* Ge2As2Te5 (P-3m1), -3% biaxial strain in the (0001) plane, other dimensions held: DFT (LDA) elastic strain energy 20.65 meV per atom, avg. in-plane stress (+ = tension) -3.958 GPa
* rutile (TiO2), -1.5% biaxial strain in the (100) plane: GFN1-xTB (tight binding) elastic strain energy 3.298 meV per atom, avg. in-plane stress (+ = tension) -3.776 GPa